First-principles data

1. InAlN2 (P3m1), +2% [0001] uniaxial strain: PET-MAD-S 1.6 (machine-learned potential) strain energy 4.884 meV per atom, uniaxial normal stress (compression negative) 6.148 GPa
2. LiLaIn6 (P4/mmm), +1% [110] uniaxial strain: MACE-MPA-0 (machine-learned potential) (remark: without LO-TO splitting) maximum zone-center phonon frequency (no LO-TO splitting) 218 cm-1
3. LaCu3Pt2 (P6/mmm), +1.6% [1-100] uniaxial strain: PET-OMat-S (machine-learned potential) strain energy 1.567 meV per atom, uniaxial normal stress (compression negative) 1.784 GPa
4. AlB2N3 (C2/m), P = 0.5 GPa: r²SCAN+rVV10 volume 10.1 Å3/atom
5. InAlPAs (Pmm2), P = 0.5 GPa: PBE+D3(BJ) volume 23.8 Å3/atom
6. HfPtSi (F-43m), +1% [001] uniaxial strain: GW (G0W0@PBE) theoretical minimum direct band gap 2.373 eV
7. Nb2Mo2SSe7 (P3m1), -1% biaxial strain in the (0001) plane: GFN1-xTB (tight binding) volume 18.1 Å3/atom
8. WMoSSe3 (P3m1): LDA theoretical Eg 0.67 eV
9. niobium(IV) sulfide, sheet: PBEsol average DOS within approximately ±0.2 eV of the Fermi level 0.875 states/eV per atom
10. VTaNbC3 (P3m1): PET-MAD-S 1.6 (machine-learned potential) volume 10.5 Å3/atom
11. GaAl4P4As (R3m), P = 8 GPa: r2SCAN reciprocal of the direction-averaged inverse hole effective mass 0.359 mₑ
12. Si2As3PO14 (P1): revPBE+D3(BJ) theoretical minimum direct band gap 2.615 eV
13. NaGe3P3 (Pmc2_1): PBE formation energy per atom -0.20 eV atom⁻¹
14. InGa3TeSe3 (P3m1): LDA (remark: doubtful: it includes the strain energy of another functional's geometry) formation energy per atom -0.43 eV atom⁻¹
15. RbGeBr2I (P4/mmm): PBEsol volume 34.8 Å3/atom
16. Pb4S3Se (Imm2): PET-MAD-S 1.6 (machine-learned potential) (remark: doubtful: it includes the strain energy of another functional's geometry) formation energy per atom -0.66 eV atom⁻¹